DFT results

r2SCAN+D3(BJ) gives ordered Hf$_{0.5}$Ti$_{0.5}$Se$_2$ (space group P2/m) a shortest Hf–neighbor distance in the first coordination shell of 2.645 Å and a longest Hf–neighbour distance in the first coordination sphere of 2.647 Å. r²SCAN gives ZrHfLa$_2$O$_7$ (space group Cm) a shortest Hf–neighbor distance in the first coordination shell of 1.967 Å and a longest Hf–neighbour distance in the first coordination sphere of 2.018 Å.